Computed values

| formula | space group | case | functional | result |
|---|---|---|---|---|
| RhPdBeAl5 | P-6m2 | spin-orbit: if heavy | r2SCAN | r2SCAN square-wire resistivity ρ (w = 8 nm, T = 300 K, any SOC correction included) 41.5 μΩ cm |
| Pt2 Se3 | R-3m | - | the Boltzmann equation for a metal (on r2SCAN's electron-phonon coupling, with PBEsol's spin-orbit correction) | r2SCAN square-wire resistivity ρ (w = 8 nm, T = 300 K, any SOC correction included) 57.5 μΩ cm; electron Drude lifetime τ_D at T = 300 K from r2SCAN, with spin–orbit correction if any 14.1 fs; maximum-to-minimum directional resistivity ratio 19.22; ρ_ph(300 K) along the most conductive axis 41.53 μΩ cm |
| Ni3Ge4 | C2/m | - | r2SCAN | r2SCAN square-wire resistivity ρ (w = 8 nm, T = 300 K, any SOC correction included) 25.7 μΩ cm; Drude scattering time τ at 300 K 10.0 fs; phonon-limited resistivity at 77 K from the Ziman formula (r2SCAN, including any spin-orbit correction) 3.67 μΩ cm; r2SCAN plasma frequency 4.63 eV; relative increase in electron-phonon resistivity with temperature at 300 K in r²SCAN (spin-orbit correction included, if any) 0.361 % per K; resistivity anisotropy ρ_max/ρ_min (r2SCAN, with any spin-orbit correction) 2.73 |
| C1 Nb2 Se2 | P-3m1 | spin-orbit: if heavy | r2SCAN | r2SCAN square-wire resistivity ρ (w = 8 nm, T = 300 K, any SOC correction included) 55.0 μΩ cm |
| Al4 Ca1 Ge2 Ni1 | R-3m | spin-orbit: if heavy | r2SCAN | r2SCAN square-wire resistivity ρ (w = 8 nm, T = 300 K, any SOC correction included) 36.2 μΩ cm |
| La3 Li2 Se4 | R-3m | spin-orbit: if heavy | r2SCAN | r2SCAN square-wire resistivity ρ (w = 8 nm, T = 300 K, any SOC correction included) 60.1 μΩ cm |
| Cs2Cl | P4/nmm | - | r2SCAN | r2SCAN square-wire resistivity ρ (w = 8 nm, T = 300 K, any SOC correction included) 41.9 μΩ cm; electron Drude lifetime τ_D at T = 300 K from r2SCAN, with spin–orbit correction if any 56.9 fs; phonon-limited resistivity at 77 K from the Ziman formula (r2SCAN, including any spin-orbit correction) 4.64 μΩ cm; ω_p (r2SCAN + SOC correction, if any) 2.10 eV; relative increase in electron-phonon resistivity with temperature at 300 K in r²SCAN (spin-orbit correction included, if any) 0.337 % per K; maximum-to-minimum directional resistivity ratio 60.50 |
| Ag7 Ge2 Pd2 Ru4 Si1 Zn2 | P4/mmm | spin-orbit: if heavy | r2SCAN | r2SCAN square-wire resistivity ρ (w = 8 nm, T = 300 K, any SOC correction included) 16.5 μΩ cm |
| Mo4N3 | Imm2 | - | r2SCAN | r2SCAN square-wire resistivity ρ (w = 8 nm, T = 300 K, any SOC correction included) 47.9 μΩ cm; electron Drude lifetime τ_D at T = 300 K from r2SCAN, with spin–orbit correction if any 5.4 fs; phonon-limited resistivity at 77 K from the Ziman formula (r2SCAN, including any spin-orbit correction) 5.49 μΩ cm; ω_p (r2SCAN + SOC correction, if any) 4.23 eV; relative increase in electron-phonon resistivity with temperature at 300 K in r²SCAN (spin-orbit correction included, if any) 0.411 % per K; maximum-to-minimum directional resistivity ratio 2.11 |
| B4 Ca1 N2 O1 Sc4 | P-3m1 | spin-orbit: if heavy | r2SCAN | r2SCAN square-wire resistivity ρ (w = 8 nm, T = 300 K, any SOC correction included) 28.8 μΩ cm |
| L12 PdCu3 | - | spin-orbit: if heavy | r2SCAN | r2SCAN square-wire resistivity ρ (w = 8 nm, T = 300 K, any SOC correction included) 12.5 μΩ cm |
| scandium digermanide | Cmcm | spin-orbit: if heavy | r2SCAN | r2SCAN square-wire resistivity ρ (w = 8 nm, T = 300 K, any SOC correction included) 24.4 μΩ cm |
| C15 MgZn2 | Fd-3m | spin-orbit: if heavy | r2SCAN | r2SCAN square-wire resistivity ρ (w = 8 nm, T = 300 K, any SOC correction included) 27.3 μΩ cm |
| Ti5Be2B8 | Cmmm | - | r2SCAN | r2SCAN square-wire resistivity ρ (w = 8 nm, T = 300 K, any SOC correction included) 26.0 μΩ cm; electron Drude lifetime τ_D at T = 300 K from r2SCAN, with spin–orbit correction if any 23.4 fs; phonon-limited resistivity at 77 K from the Ziman formula (r2SCAN, including any spin-orbit correction) 0.73 μΩ cm; ω_p (r2SCAN + SOC correction, if any) 3.57 eV; temperature coefficient of resistivity (TCR) due to electron-phonon scattering at 300 K 0.493 % per K; resistivity anisotropy ρ_max/ρ_min (r2SCAN, with any spin-orbit correction) 1.45 |
| S3 Si1 Y4 | I4/mmm | spin-orbit: if heavy | r2SCAN | r2SCAN square-wire resistivity ρ (w = 8 nm, T = 300 K, any SOC correction included) 34.7 μΩ cm |
| Ba3 Nb4 O12 | Im-3m | spin-orbit: if heavy | r2SCAN | r2SCAN square-wire resistivity ρ (w = 8 nm, T = 300 K, any SOC correction included) 35.6 μΩ cm |